Computed values

PBE predicts that a neutral O interstitial in In3GaAl2N6 (Cm) (36-atom cell) has a largest shift of a host atom of 0.691 Å.